First-principles data

- rearranged form of α-cristobalite SiO2(101) with NH2, after replacing 4.9 NH2 per nm² by Cl, surface area of 1.63 nm² per cell: r²SCAN+rVV10 (remark: from a provisional projection; the surface is metastable, as it has a lower form) mean ICOHP for Cl-Si pairs where the added Cl binds to 1 Si -8.34 eV, average covalent bond order ICOBI between Cl and Si for newly added Cl bonded to 1 Si 0.92
- elementary step cyclo[CCH(O)CHCHCHCH₂]* → cyclo[CCH(O)CHCHCHCH]* + H* on the Rh(211) surface: rev-vdW-DF2 (remark: not checked against measurements) ΔE_rxn (species adsorbed separately) -0.29 eV
- reaction Ir(acac)3(g) + 9/2 CH3CH2OH(g) → Ir(s) + 21/2 CH3CHO(g) + 3/2 C2H4(g), acac: acetylacetonate: RPBE//rev-vdW-DF2 (remark: this method missed its lab check, putting depositions too far uphill) reaction energy (electronic) 3.13 eV, ΔG at 200 °C with each gas at 1 bar -3.47 eV, ΔG at 300 °C with each gas at 1 bar -4.65 eV, ΔG at 400 °C with each gas at 1 bar -5.82 eV
- Be-doped monoclinic HfO₂ (P21/c) with Be on 3.12% of cation sites and charge-compensating vacancies on 1.56% of O sites, coherent with the (111) plane of the polar phase at +2% biaxial strain, in its own most stable orientation, one SQS supercell (Hf₃₁BeO₆₃): r²SCAN+rVV10 (remark: not checked against measurements) shortest pseudocubic lattice parameter 4.923 Å, median of the three pseudocubic lattice parameters 5.102 Å, pseudocubic long-axis length 5.300 Å
- surface decomposition of TiCl₂* to TiCl* + Cl* on the Si termination of TiSi₂(111) in the C54 phase: rev-vdW-DF2 (remark: this method missed its lab check) ETS − EIS, with the adsorbed reactant as initial state 0.42 eV
- homogeneous gas-phase ligand-transfer reaction [Ni(allyl)(Cp)] + SiH₂Cl₂ → [NiH(Cp)] + SiHCl₂CH₂CHCH₂: r²SCAN-D4//ωB97X-D3(BJ) (remark: not checked against measurements; the saddle lies below the separated products; part of the path wasn't followed, so the barrier may be higher) enthalpy of the singlet transition state relative to the separated reactants at 298 K 83.6 kJ/mol
- product complex of the gas-phase ligand exchange Pt(CH3)2(cod) + AlH3 → PtH(CH3)(cod) + AlH2(CH3), singlet; cod: 1,5-cyclooctadiene: PBE0-D3(BJ)//ωB97X-D3(BJ) (remark: not checked against measurements) relative enthalpy ΔH at 298 K (isolated reactants taken as zero) -153.0 kJ/mol
- bare (100) face of TiN, reaction CF3C2H4SH → C3H4F3S* + H* (by C-H scission, with the H going to the surface's N), 1.16 nm² surface unit cell, gas-phase pressure of 10 Pa: transition-state theory on rev-vdW-DF2//r²SCAN+rVV10 (remark: this method missed its lab check on sticking probabilities; with estimated vibrations) log10 k_fwd (k_fwd in s⁻¹, adsorbed reactant) at 250 °C 5.4
- AlNi [Pm3̄m, No. 221], aluminum atoms randomly occupying nickel lattice sites, 6.1 defects per 100 lattice sites, i.e. 12% of the Ni sublattice: r²SCAN on PBEsol geometries approximate relative contribution of nickel to the PDOS at EF 88 %, approximate relative contribution of aluminum to the PDOS at EF 12 %
- an O vacancy with added H near the interface of amorphous Al2O3 on amorphous InGa3Zn2O8, 0.4 Å into the amorphous Al2O3 from interface 2: r²SCAN (remark: one site in one model; includes a wider rearrangement of the stack; a lower structure may be missing; the passivant doesn't stay bonded at the defect; not checked against measurements) H binding energy relative to interstitial H 4.1 Å into a-Al₂O₃, positive if bound, EF at the VBM of a-InGa₃Zn₂O₈ 0.11 eV, binding energy (positive if bound) relative to interstitial H 4.1 Å into the amorphous Al₂O₃, Fermi level at mid-gap of amorphous InGa₃Zn₂O₈ 0.11 eV, binding energy (positive if bound) relative to interstitial H 4.1 Å into the amorphous Al₂O₃, Fermi level at the CBM of amorphous InGa₃Zn₂O₈ 0.11 eV
- alpha-Ga2O3 [R-3c], Al on Ga's site, neutral, 1e20 defects/cm³, averaged over directions: HSE06 (partly with r²SCAN force constants) + T-matrix and Boltzmann transport (remark: the same calculation in r2SCAN missed its lab check) phonon thermal conductivity at 300 K with mean free paths limited to 20 nm by boundary scattering 5.53 W/(m·K), phonon thermal conductivity at 300 K with mean free paths limited to 100 nm by boundary scattering 8.41 W/(m·K), phonon thermal conductivity at 300 K with mean free paths limited to 1000 nm by boundary scattering 12.2 W/(m·K)
- a-MoO₃ with 4.1 OH/nm² (Mo native oxide model), reaction O-H* + Ru(tmm)(CO)3 → O-Ru(CO)3(tmm·H)* (Ru(tmm)(CO)3 = tricarbonyl(trimethylenemethane)ruthenium) at a full inhibitor layer of 3-hexyne (bound by hexyne + H* → C6H11*; 2.7 per nm²), 1.46 nm² surface unit cell, gas-phase pressure of 10 Pa: transition-state theory on optB88-vdW//r²SCAN+rVV10 (remark: not checked against measurements; a structure isn't fully relaxed; from a constrained structure, not a true saddle; one patch of a glass that a learned potential made; with estimated vibrations) log10 k_fwd (k_fwd in s⁻¹, adsorbed reactant) at 250 °C -6.0
- zincblende AlN with 33.3% Er cation substitution, zero pressure, one Al₃₂Er₁₆N₄₈ SQS: HSE06 on r²SCAN+rVV10 geometries (remark: not checked against measurements; 4f levels left out) ΔEv relative to wurtzite (anion alignment) -0.05 eV, conduction band minimum relative to that of the wurtzite phase, anion-aligned -0.28 eV
- O vacancy decorated with NH near the interface of amorphous HfO₂ on amorphous In₂O₃, 2.0 Å into the a-HfO₂ from interface 1: r²SCAN (remark: one site in one model; the passivant doesn't stay bonded at the defect; includes a wider rearrangement of the stack; the same calculation in HSE06 missed its lab check) (+4/+2) charge transition level above the a-In₂O₃ VBM 0.99 eV, (+2/0) charge transition level above the a-In₂O₃ VBM 1.05 eV
- an isolated pair of neutral Cd and La atoms, lowest electronic state found, the interaction energy over the bare nuclei's repulsion: scalar-relativistic r²SCAN (remark: not checked against measurements; r2SCAN's free La atom has a configuration that isn't the lowest in CCSD(T)) Coulomb screening factor for atoms 1.1 Å apart 0.00508, Coulomb screening factor for atoms 1.2 Å apart 0.00363, Coulomb screening factor for atoms 1.3 Å apart 0.00264, Coulomb screening factor for atoms 1.4 Å apart 0.00194, Coulomb screening factor for atoms 1.5 Å apart 0.00145, Coulomb screening factor for atoms 1.6 Å apart 0.00108
- RuO(acac) adsorbed on Ru(10-11), acac: acetylacetonate: RPBE//rev-vdW-DF2 (remark: the same calculation in rev-vdW-DF2 missed its lab check) E_f (vs. Ru(s), CH₄(g), H₂O(g), H₂(g)) 6.56 eV
- the gas-phase reaction Mo(C6H6)(CO)3 → Mo(C6H6)(CO)2 + CO: a collision-limit estimate on r²SCAN-D4//PBE0-D3(BJ) with Lindemann falloff (remark: not checked against measurements) common logarithm of an upper bound to k in s⁻¹ at 300 °C, N₂ bath gas at 100 Pa -3.7
- capture of a free electron by vapor-phase IrF(CO)₃ with dissociation to IrF(CO)₂⁻ + CO: ωB97M-V//ωB97X-D3(BJ) (remark: not checked against measurements) thermodynamic energy threshold E_thr at 0 K -0.39 eV
- isolated system of one neutral technetium atom and one neutral lutetium atom, spin-polarized (unrestricted), lowest state found: scalar-relativistic MP2 (remark: less sure, as one determinant describes the pair poorly; unlike r2SCAN's) net number of unpaired spins at a separation of 1.8 Å 0.00
- C at the Σ3 (112)[1-10] symmetric tilt grain boundary in fcc Cu, interstitial, 3.19 solute atoms per nm²: LAK + Landauer transport (remark: the same calculation in r2SCAN missed its lab check on pure metals' clean boundaries; may not be converged) additional specific resistance due to the solute 0.306 fΩ m², AR 0.415 fΩ m², 1 − T̄ (T̄ = mean electron transmission probability) 31.8 %, area-normalized Landauer conductance 0.7670 ×10¹⁵ S/m²
- wurtzite GaN with 25% Zn and 25% Si on the cation sublattice, unstressed, one Ga₂₄Zn₁₂Si₁₂N₄₈ SQS, uniform polarity inversion across the flat-layer hexagonal state: r²SCAN+rVV10 (remark: this method missed its lab check; real films switch at far lower fields) Ec,int from the path's maximum slope, forward direction 45.2 MV/cm, intrinsic Ec from the steepest slope of the path (backward) 46.3 MV/cm
- one V atom on a free-standing trigonal-prismatic (1H) WS₂ monolayer missing two adjacent S atoms from its upper face, activated state for permeation through the membrane: r²SCAN+rVV10 ΔE_def(sheet) 5.63 eV
- Cu interstitial in a-TeO₂, q = +1, mean over supercells: r²SCAN (remark: a learned potential made the glass) q_Bader(Cu) at the migration saddle 0.78 e, M_tot at the migration TS 0 μB, Cu nearest-neighbor distance at the top of the migration barrier 1.98 Å, strain energy of the amorphous host at the migration saddle point 1.29 eV
- an interstitial O2 molecule in amorphous InGaZnO4, at a site beside a void where it rests at charge 0 as a triplet O2 molecule, with O bonded to In at 2.63 Å, and O bonded to no metal, Fermi level at the conduction band minimum, against O2 gas: HISS (remark: a learned potential made the glass; not checked against measurements, and a related check on crystals missed; without dispersion; one site in one model) formation energy in charge state 0 0.46 eV, formation energy in charge state -1 -0.16 eV, formation energy in charge state -2 -0.97 eV